Simulation summary

With DFT (PBEsol), we obtain for Y2O2Te (I4/mmm) ((110) plane strained biaxially by +1.6%) an out-of-plane strain normal to (110) of -0.812 %.
Calculations on YAgP (P-6m2) with HISS yield a minimum optical phonon frequency ω_min at the Γ point (imaginary modes negative) of 72.47 cm-1.
Calculations on SrCa2I6 (P-6) with DFT (PBEsol) (remark: doubtful) yield a hole eff. mass (directional harmonic avg.) of 0.819 m0.
With DFT (PBEsol), we obtain for AlB2As3 (I-4m2) (at 7.5 gigapascals) a calculated minimum direct band gap of 0.467 eV.
With r2SCAN meta-GGA, we obtain for TaRu3 (Pm-3m) an E_f of -0.20 eV/atom.
With r2SCAN meta-GGA, we obtain for Co2Ni3Ag (P4/mmm) ((001) plane strained biaxially by -0.75%) (remark: without LO-TO splitting) an ω_max(Γ) of 274 cm-1.
With HSE06 hybrid DFT, we obtain for ordered BaSe0.25Te0.75 (Cmmm) (keeping the Pb4SeTe3 lattice) a calculated electronic band gap of 1.62 eV.
With r2SCAN meta-GGA, we obtain for K2InH5 (P4/mmm) a cell volume per atom of 17.8 Å3/atom.